At the DFT (LDA) level, the alpha-PbO2-type polymorph of TiO2 with 2 scandium and 1 tungsten co-substituted for titanium in every 16 formula units (lowest in energy of the arrangements tried, cell shape and volume relaxed) (remark: the same calculation in r2SCAN+rVV10 missed its lab check; the rutile cell can't hold a distortion that may lower it; these methods wrongly put other TiO2 phases below rutile; the α-PbO2-type cell's phonons weren't tested) shows a total-energy difference (this phase minus rutile) of -33.5 meV per formula unit.
At the r²SCAN+rVV10 level, (Y, Cl)-codoped TiO2 in the α-PbO2 structure (1 Y_Ti + 1 Cl_O in 16 f.u.) (lowest in energy of the arrangements tried, cell shape and volume relaxed) (remark: this method missed its lab check; the rutile cell can't hold a distortion that may lower it; the α-PbO2-type cell is partly reconstructed; these methods wrongly put other TiO2 phases below rutile; the α-PbO2-type cell's phonons weren't tested) shows a total-energy difference (this phase minus rutile) of -23.4 meV per formula unit.
According to DFT (PBEsol), the alpha-PbO2-type polymorph of TiO2 with 3 phosphorus and 1 lithium co-substituted for titanium in every 16 formula units (lowest in energy of the arrangements tried, cell shape and volume relaxed) (remark: the same calculation in r2SCAN+rVV10 missed its lab check; the rutile cell can't hold a distortion that may lower it; the α-PbO2-type cell is partly reconstructed; these methods wrongly put other TiO2 phases below rutile; the α-PbO2-type cell's phonons weren't tested) has a total-energy difference (this phase minus rutile) of -14.6 meV per formula unit.